When trigonal Ba<sub>3</sub>Se<sub>2</sub>Po (space group No. 164) is calculated with r2SCAN+D4, the computed width of the largest electronic gap close to E<sub>F</sub> is 1.762 eV and the computed gap between the highest occupied and lowest unoccupied levels is 1.762 eV.
When the point defect Ti<sub>Y</sub> in trigonal HfY<sub>2</sub>P<sub>3</sub> (space group No. 164) (substituted fraction x = 1/8) is calculated with MACE-MPA-0 (machine-learned potential), the substitutional energy is 1.63 eV.